DFT-HSE06 run on GaP, oxygen-on-phosphorus substitution (O_P), charge 0, spin 1/2, about C3v symmetry, nucleus: P with 4 Ga at 2.36 to 2.38 Å, 8.03 Å from the atom with the most spin, mean of 6 alike finished: Voronoi spin population of the atom = 0.002 electrons, p-orbital spin population in the atom's PAW sphere = 0.001 electrons
PBEsol on HSE06 geometries run on Si, interstitial fluorine atom paired with a tin substitutional (F_i–Sn_Si), charge 0, spin 1/2, about Cs symmetry, nucleus: Si with 4 Si at 2.33 to 2.36 Å, 5.42 Å from the atom with the most spin, mean of 2 alike (remark: this charge is never the stable one; probably depends on the cell's size) finished: Voronoi spin population of the atom = 0.016 electrons
PBEsol on HSE06 geometries run on sinoite (Si2N2O), missing nitrogen atom paired with oxygen on the nitrogen site (V_N–O_N), charge +1, spin 1/2, about C1 symmetry, nucleus: Si with 1 O at 1.63 Å and 1 N at 1.74 Å, 2.56 Å from the atom with the most spin (remark: this charge is never the stable one) finished: Voronoi spin population of the atom = 0.224 electrons
DFT-HSE06 run on zinc-blende SiC, boron-on-carbon substitution (B_C), 3C polytype, charge +1, spin 1, about C3v symmetry, nucleus: Si with 4 C at 1.88 to 1.89 Å, 3.64 Å from the atom with the most spin, mean of 3 alike (remark: the ground state is unsure) finished: Voronoi spin population of the atom = -0.001 electrons, s-orbital spin population in the atom's PAW sphere = -0.001 electrons, p-orbital spin population in the atom's PAW sphere = -0.002 electrons, d-projected spin magnetization within the atom's PAW sphere = 0.002 electrons
r2SCAN on HSE06 geometries run on β-Si3N4 (P63/m), Sb on N's site, charge -3, spin 1/2, on the N site with 3 Si at a mean 1.74 Å, about C1 symmetry, nucleus: Si with 4 N at 1.71 to 1.82 Å, 2.69 Å from the atom with the most spin (remark: this charge is never the stable one) finished: Voronoi spin population of the atom = 0.056 electrons
DD-PBE0 on HSE06 geometries run on Ge, germanium vacancy (V_Ge), at the measured lattice, charge -2, spin 1, about C3v symmetry, nucleus: Ge with 4 Ge at 2.45 to 2.47 Å, 4.27 Å from the atom with the most spin, mean of 6 alike (remark: the ground state is unsure; probably depends on the cell's size; sensitive to the k-mesh) finished: Voronoi spin population of the atom = 0.033 electrons
DFT-HSE06 run on AlN, missing aluminum atom paired with a boron-on-aluminum substitution (V_Al–B_Al), charge 0, spin 3/2, about C1 symmetry, nucleus: Al with 4 N at 1.86 to 1.91 Å, 5.28 Å from the atom with the most spin finished: Voronoi spin population of the atom = -0.002 electrons, s-orbital spin population in the atom's PAW sphere = -0.003 electrons, p-orbital spin population in the atom's PAW sphere = -0.004 electrons, d-projected spin magnetization within the atom's PAW sphere = 0.004 electrons
PBEsol on HSE06 geometries run on GaAs, fluorine-on-arsenic substitution (F_As), charge +1, spin 1/2, about Cs symmetry, nucleus: Ga with 3 As at 2.40 to 2.42 Å, 4.21 Å from the atom with the most spin (remark: this charge is never the stable one) finished: Voronoi spin population of the atom = 0.092 electrons
r2SCAN on HSE06 geometries run on cubic diamond (C), chlorine substitutional (Cl_C), charge 0, spin 3/2, about C2v symmetry, nucleus: C with 4 C at 1.52 to 1.55 Å, 2.29 Å from the atom with the most spin, mean of 4 alike (remark: the ground state is unsure) finished: Voronoi spin population of the atom = 0.028 electrons
PBEsol on HSE06 geometries run on monoclinic HfO2 (#14), sulfur-on-oxygen substitution (S_O), charge +3, spin 1/2, on the O site with 3 Hf at a mean 2.08 Å, about C1 symmetry, nucleus: S with 2 O at 1.70 to 1.98 Å and 3 Hf at 2.49 to 2.84 Å, part of the defect and with the most spin (remark: this charge is never the stable one) finished: Voronoi spin population of the atom = 0.447 electrons
DD-PBE0 on HSE06 geometries run on alpha-quartz SiO2, tin-on-silicon substitution paired with a boron-on-silicon substitution (Sn_Si–B_Si), charge 0, spin 1/2, about C1 symmetry, nucleus: Si with 4 O at 1.60 to 1.65 Å, 3.11 Å from the atom with the most spin finished: Voronoi spin population of the atom = -0.002 electrons
DD-PBE0 on HSE06 geometries run on hexagonal La2O3 (P-3m1), vacancy of O next to a vacancy of O, charge +1, spin 1/2, on the O site with 6 La at a mean 2.73 Å and the O site with 4 La at a mean 2.39 Å, about Cs symmetry, nucleus: La with 6 O at 2.33 to 2.74 Å, 6.69 Å from the atom with the most spin finished: Voronoi spin population of the atom = 0.081 electrons